Computed values

amorphous HfO2 film surface with an areal OH density of 6.7/nm², MoCl5 adsorbed on a full inhibitor layer of (dimethylamino)trimethylsilane (bound by SiMe3(NMe2) + H* → SiC3H9* + C2H7N; 2.5 per nm²), less one molecule per cell,, at a gas pressure of 10 Pa, in a 1.19 nm² simulation cell | transition-state theory on HSE06-D3(BJ)//r²SCAN+rVV10 (remark: not checked against measurements; one patch of a glass that a learned potential made; with estimated vibrations) | log10 of the fractional coverage of physisorbed or chemisorbed intact molecules in equilibrium with the gas at 400 °C, not counting reactions 0.0
amorphous SiO2 film surface with an areal OH density of 4.1/nm², bis(cyclopentadienyl)cobalt adsorbed on a full inhibitor layer of (dimethylamino)trimethylsilane (bound by SiMe3(NMe2) + H* → SiC3H9* + C2H7N; 2.8 per nm²), less one molecule per cell,, at a gas pressure of 10 Pa, in a 1.45 nm² simulation cell | transition-state theory on HSE06-D3(BJ)//r²SCAN+rVV10 (remark: not checked against measurements; one patch of a glass that a learned potential made; the slab has a lower form; with estimated vibrations) | log10 of the fractional coverage of physisorbed or chemisorbed intact molecules in equilibrium with the gas at 250 °C, not counting reactions -5.6
pristine W(110), bis(cyclopentadienyl)dihydridomolybdenum adsorbed on a full inhibitor layer of butanethiol (bound by BuSH → C4H9* + S* + ½ H2; 2.7 per nm²), less one molecule per cell,, at a gas pressure of 10 Pa, in a 1.48 nm² simulation cell | transition-state theory on r²SCAN+rVV10 (remark: not checked against measurements; with estimated vibrations) | log10 of the fractional coverage of physisorbed or chemisorbed intact molecules in equilibrium with the gas at 250 °C, not counting reactions 0.0
clean TiN(100), 3-hexyne adsorbed, at a gas pressure of 10 Pa, in a 1.16 nm² simulation cell | transition-state theory on optB88-vdW//r²SCAN+rVV10 (remark: not checked against measurements) | log10 of the fractional coverage of physisorbed or chemisorbed intact molecules in equilibrium with the gas at 250 °C, not counting reactions -4.7
pristine Ru(0001), tetrakis(ethylmethylamido)hafnium adsorbed on a full inhibitor layer of acetylacetone (enol) (bound by Hacac → C5H7O2* + ½ H2; 2.5 per nm²), less one molecule per cell,, at a gas pressure of 10 Pa, in a 1.57 nm² simulation cell | transition-state theory on rev-vdW-DF2//r²SCAN+rVV10 (remark: not checked against measurements; with estimated vibrations) | log10 of the fractional coverage of physisorbed or chemisorbed intact molecules in equilibrium with the gas at 250 °C, not counting reactions -6.7
amorphous Si3N4 film surface with NH2 and NH site densities of 4.3 and 4.3 nm⁻², respectively, RuO4 adsorbed, at a gas pressure of 10 Pa, in a 1.16 nm² simulation cell | transition-state theory on rev-vdW-DF2//r²SCAN+rVV10 (remark: not checked against measurements; an electron probably moves on adsorption; its electronic state is in doubt; one patch of a glass that a learned potential made; the slab has a lower form) | log10 of the fractional coverage of physisorbed or chemisorbed intact molecules in equilibrium with the gas at 250 °C, not counting reactions -7.9
pristine Mo(110), bis(ethylcyclopentadienyl)ruthenium adsorbed, at a gas pressure of 10 Pa, in a 1.12 nm² simulation cell | transition-state theory on r²SCAN+rVV10 (remark: the adsorbed molecule has a nearly broken bond) | log10 of the fractional coverage of physisorbed or chemisorbed intact molecules in equilibrium with the gas at 250 °C, not counting reactions 0.0
pristine Cu(111), tetrakis(dimethylamido)hafnium adsorbed on a full inhibitor layer of diethyl sulfide (bound by Et2S → C4H9S* + ½ H2; 2.7 per nm²), at a gas pressure of 10 Pa, in a 1.48 nm² simulation cell | transition-state theory on rev-vdW-DF2//r²SCAN+rVV10 (remark: not checked against measurements; with estimated vibrations) | log10 of the fractional coverage of physisorbed or chemisorbed intact molecules in equilibrium with the gas at 250 °C, not counting reactions -9.9